We ran r²SCAN on Al3Y4 (space group P6/mmm, #191) (remark: metallic, and in good metals electrons carry most of the heat) and found that its B/G is 1.47, its v_l is 5.30 km s⁻¹, its shear wave velocity is 3.16 km s⁻¹, its v_m is 3.50 km s⁻¹, its Θ_D is 359 K and its κ_min is 0.77 W/mK.